* (010) La3PtCu surface (C2/m), 8.1 Å film: r2SCAN+D3(BJ)-ATM E_surf 1.15 J/m^2
* (111) vacancy-ordered double perovskite cesium hafnium bromide surface (Fm-3m), 6.2 Å film: DFT (r2SCAN) E_surf 0.08 J/m^2
* (11-20) ScTlGeBr6 surface (P312), 10.5 Å film: DFT (r2SCAN) calculated band gap 2.88 eV
* La2Ir2ZnPd (C2/m): hybrid DFT (HSE06) compression modulus 128 GPa
* (100) LuFe2Si2 surface (I4/mmm), 5.8 Å film: HSE12s density of states within about 0.2 eV of the Fermi energy 0.303 states/eV per atom, spin polarisation of the electronic states near the Fermi level 9.68 %, highest spin magnetic moment among all atomic sites 3.023 Bohr magnetons
* (11-20) Cu6InSn surface (P-6m2), 8.1 Å film: hybrid DFT (HSE06) (remark: doubtful: it includes the strain energy of another functional's geometry) E_surf 1.09 J/m^2
* Sn6SiGe7 (R3m): DFT (PBEsol) stiffness matrix element C33 104.8 GPa, stiffness matrix element C44 27.12 GPa, νH 0.264, HV (empirical estimate) 4.566 GPa
* TiCuAl (I4mm), Au substituting for Cu, 1 in 9: AM05 (remark: doubtful: it includes the strain energy of another functional's geometry) energy of substitution -0.45 eV
* Y3MnAl3Ge2 (P-62m): HSE12s (remark: not the ground state) density of states within about 0.4 eV of the Fermi energy 0.340 states/eV per atom, spin polarisation of the electronic states near the Fermi level -1.63 %, highest spin magnetic moment among all atomic sites 4.194 Bohr magnetons
* Mg3Pd12Al (P4/mmm), neutral Pd vacancy (site 4 of 5), 32-atom cell: DFT (r2SCAN) density of states within about 0.4 eV of the Fermi energy 0.743 states/eV per atom
* BaW2O6 (C2/m), vanadium at the W position, 1 in 8: hybrid DFT (HSE06) calculated largest energy gap near the Fermi level 1.935 eV, calculated gap between the highest occupied and lowest unoccupied levels 0.789 eV, net spin magnetisation per cell 1 Bohr magnetons, highest spin magnetic moment among all atomic sites 1.307 Bohr magnetons
* (110) Sc2PdAg surface (P4/mmm), 11.7 Å film: hybrid DFT (HSE06) (remark: doubtful: it includes the strain energy of another functional's geometry) E_surf 1.24 J/m^2
* (100) IrPt3 surface (P4/nmm), 8.2 Å film: PET-OMat-S (machine-learned potential) E_surf 2.15 J/m^2
* 6R-TaSe2 (R3m), Na substituting for Ta (site 1 of 2), 1 in 8: r2SCAN+SOC (remark: doubtful: the cells may differ in a second way, such as a distortion that only some of them made, so their differences needn't come from the stated change) density of states within about 0.4 eV of the Fermi energy 0.454 states/eV per atom
* SrZnSbF (P4/nmm), neutral Zn_{i} defect, 32-atom cell: HSE12 (remark: doubtful) net spin magnetisation per cell 0.000 Bohr magnetons
* ordered In0.5Al0.5As (P3m1), Mg_{Al} defect, 1 in 9: rMS-RPBEl energy of substitution 0.38 eV
* (010) La3RuTe surface (C2/m), 6.5 Å film: DFT (r2SCAN) ⟨dNN⟩ 2.811 Å, film thickness (nucleus to nucleus) 4.881 Å, smallest interatomic separation 2.249 Å
* α-diplatinum silicide, Rh_{Si} defect, 1 in 8: DFT (r2SCAN) density of states within about 0.4 eV of the Fermi energy 0.429 states/eV per atom
* In6GaP4As3 (P1), neutral V_{In} defect (site 1 of 6), 28-atom cell, from the pure elements: hybrid DFT (HSE06) (remark: doubtful: it includes the strain energy of another functional's geometry) E_form 3.88 eV
* Ba2Ir3O9 (I23), La substituting for Ba, 1 in 4: DFT (r2SCAN) density of states within about 0.4 eV of the Fermi energy 0.547 states/eV per atom
* InP, (110) film, about 10 Å thick, with Sb for the outermost P: GW (G0W0@r2SCAN) calculated band gap 1.11 eV
* (110) Li2CaBr4 surface (C2/m), 8.1 Å film: DFT (PBEsol) conduction band minimum below the vacuum level 2.57 eV
* (110) BaSrSi surface (F-43m), 5.5 Å film: r2SCAN+SOC (remark: doubtful: it includes the strain energy of another functional's geometry) E_surf 0.49 J/m^2
* (100) Hf3Si2 surface (P4/mbm), 14.0 Å film: hybrid DFT (HSE06) density of states within about 0.2 eV of the Fermi energy 0.516 states/eV per atom
* La4HfAs5 (I4), (100) surface, 18.8 Å film: DFT (PBEsol) E_surf 0.99 J/m^2
* Sc5SiSe2S2 (C2/m): DFT (LDA) density of states within about 0.4 eV of the Fermi energy 0.421 states/eV per atom, energy relative to the composition-weighted average of Sc5SiSe4 and Sc5SiS4 in their I4/m forms 10.59 meV per atom
* KCuO2 (Cmcm), (100) surface, 4.5 Å film: GAM calculated band gap 0.89 eV
* (100) MgAg2GeSe4 surface (I-4), 11.9 Å film: DFT (PBEsol) ⟨dNN⟩ 2.434 Å, film thickness (nucleus to nucleus) 11.85 Å, smallest interatomic separation 2.286 Å
* Zr2Pd9Ga (P4/mmm), Ti substituting for Zr, 1 in 4: optB88-vdW (remark: doubtful: it includes the strain energy of another functional's geometry) energy of substitution 0.85 eV
* (100) K2TlPO4 surface (Imm2), 14.2 Å film: SCAN+rVV10 (remark: doubtful: it includes the strain energy of another functional's geometry) E_surf 0.57 J/m^2
* Sn4Hg2SeS2Te3 (Pm): SCAN+rVV10 (remark: doubtful: it includes the strain energy of another functional's geometry) energy relative to the composition-weighted average of Sn4Hg2S3Te3 and Sn4Hg2Se3Te3 in their Pm forms 2.242 meV per atom
* Sr3BSbO3 (P6_3/mmc): sX-LDA calculated largest energy gap near the Fermi level 2.504 eV, calculated gap between the highest occupied and lowest unoccupied levels 2.504 eV